| Compound | Functional | Remark | lg(k_fwd/s⁻¹) at 200 °C | lg(k_fwd/s⁻¹) at 300 °C | lg(k_fwd/s⁻¹) at 400 °C | lg(k_rev/s⁻¹) at 300 °C, site-normalised, unit coverages |
|---|---|---|---|---|---|---|
| reaction Ru(cyclo[C(C(CH3)2)CHCHC(CH3)CHCH])* → Ru* + cyclo[C(C(CH3)2)CHCHC(CH3)CHCH]* on Ru(10-11) | harmonic transition-state theory on rev-vdW-DF2 | this method missed its lab check on barriers | -1.0 | 1.3 | 3.0 | -0.2 |